With optB88-vdW//rev-vdW-DF2, we obtain for surface-bound CH₂NH₂ on aluminum-terminated NiAl(100) (remark: the same calculation in rev-vdW-DF2 missed its lab check) a ΔEf (vs. CH₄(g), NH₃(g), H₂(g)) of -0.55 eV.
With optB88-vdW//rev-vdW-DF2, we obtain for CH₂OH adsorbed on Ru(0001) with an Cl precoverage of 5.9 nm⁻² (A = 1.02 nm²) (remark: the same calculation in rev-vdW-DF2 missed its lab check on clean surfaces) a ΔEf (vs. CH₄(g), H₂O(g), H₂(g)) of 0.82 eV and an E_ads − E_ads(clean surface), positive if weaker of -0.01 eV.
With rev-vdW-DF2, we obtain for Al(C₂H₅)Cl₂ adsorbed on the ZrAl₃(110) surface, D0₂₃ structure, Al-terminated a ΔE_ZPE upon adsorption of 0 eV, a net charge of the adsorbed species by Bader analysis of -1.11 e, a ΔΦ upon adsorption (1 adsorbate per 1.47 nm²) of 0.25 eV and a wavenumber of the stiffest harmonic adsorbate mode of 2963 1/cm.
Calculations on vanadium (V, which isn't a vacancy) on Si's site in β-Si3N4 (P63/m) (charge -1, spin 1, about Cs symmetry, nucleus: Si with 4 N at 1.67 to 1.75 Å, 2.96 Å from the atom with the most spin, mean of 2 alike) with HSE06 (remark: the isotropic part lacks core polarization) yield a ²⁹Si principal hyperfine coupling constant (smallest in magnitude) of -9.12 MHz, a median-magnitude eigenvalue of A(²⁹Si) of -9.62 MHz and a ²⁹Si A-tensor eigenvalue of greatest magnitude of -11.7 MHz.
With r2SCAN, we obtain for an extra F atom in amorphous Ru80P20 (in one cell, at the most stable site, with nearby atoms Ru 2.17, Ru 2.25, Ru 2.45, Ru 2.47 Å away) (remark: a most stable site has a host atom moved to another place, and a lower one may have been missed; a learned potential made the glass) a F vib. freq. (lowest of 3, fixed host) of 207 1/cm, a vibrational wavenumber of F in the frozen host (intermediate of three modes) of 213 1/cm and a fluorine vibrational wavenumber in the fixed host (highest of three modes) of 292 1/cm.
With PBEsol, we obtain for Mo on the Ni site at the (011) twin boundary in MnP-type NiSi (one solute per 0.66 nm² of boundary area) (remark: not checked against measurements) an E_seg,min (from a substitutional site in bulk NiSi, negative if bound) of -0.16 eV.
Calculations on a surface Hf atom (bonded to 3 O and 4 F, and to O of the adsorbate; 2.1 Å below the adsorbate-free surface's top heavy atom) beside intact adsorbed CF3COOH on HfO₂(1̄11) (monoclinic, fluorinated, F coverage 18.3 nm⁻²) (surface coverage 0.76 nm⁻²) with PBEsol ΔSCF on r2SCAN+rVV10 geometries (remark: its lab check passed, but had no case like this; the surface is metastable, as it has a lower form; its calibration, in a metal, may not carry over; a bond of the surface opens; less sure for a transition metal in a compound) yield a binding energy Eb of the hafnium 4f7/2 level with respect to the vacuum level of the surface without adsorbates (calibrated to one measured line) of 24.32 eV.
Calculations on the rhodium acetylacetonate complex Rh(acac)2 adsorbed on Rh(100) (acac: acetylacetonate) with r2SCAN+rVV10//rev-vdW-DF2 (remark: the same calculation in rev-vdW-DF2 missed its lab check) yield a formation energy relative to Rh(s), CH₄(g), H₂O(g) and H₂(g) of 8.84 eV.
With HISS, we obtain for a silicon dangling bond back-bonded to three silicon atoms near the interface of SiO₂ with Si(001) (model #3) (0.8 Å into the Si from interface 2, total charge 0, reaction: Si• + HF → Si-F + H) (remark: one path at one site in one model; the released atom ends up bonded, not free; not checked against measurements) a forward barrier height of 1.26 eV.
Calculations on wurtzite-structure AlN containing 4.17 at.% beryllium and 4.17 at.% titanium relative to total cations (zero pressure, one Al₄₄Be₂Ti₂N₄₈ SQS) with HSE06 on r2SCAN+rVV10 geometries (remark: this method missed its lab check) yield a theoretical VBM–CBM gap (counting any defect levels) of 4.41 eV.
Calculations on an ordered monolayer of the carboxylic acid C12H24O2 (R-COOH → RCOO* + H*, R = undecyl, H* on a surface anion) on pristine m-ZrO₂(1̄11) with optB88-vdW on rev-vdW-DF2 geometries (remark: not checked against measurements; a small difference, which magnifies errors) yield a grafting energy per additional molecule between grafting densities of 2.25 and 4.51 nm⁻² (negative = favourable) of -2.9 eV.
Calculations on the reaction Pb(OCH3)* + F* + CH3OH(g) → Pb(OCH3)2* + HF(g) at a top Pb atom (originally bonded to 7 F) on β-PbF2(111) (1.35 nm² cell) with rev-vdW-DF2//r2SCAN+rVV10 (remark: not checked against measurements; may include a rearrangement of the surface) yield a reaction energy for uptake of the ligand of 0.60 eV.